Calculated properties

crystal  symmetry  method  mean atomic volume [Å^3/atom]
Rb2Tl2V2O7  P-3m1  r²SCAN  18.8
CsTiOF3  P-62m, hexagonal  r²SCAN+rVV10  16.5
scheelite-type sodium bismuth double tungstate  I-4, tetragonal  r²SCAN+rVV10  13.0
RbNaZn2Bi2  P-3m1  r²SCAN  31.3